First-principles data

With DD-RSH-CAM, we obtain for Li(Sb) in lithium orthoantimonate (Li3SbO4) (P2/c) a transition level above valence band (-2/-4) of 4.63 eV and a transition level below conduction band (-2/-4) of 2.43 eV.